{"formula": "trigonal SrLaIr₂Ga₂", "sg": "P3̄m1, no. 164", "xc": "DFT (r2SCAN)", "DOS at the Fermi level (SOC included) [per eV per atom]": 0.63}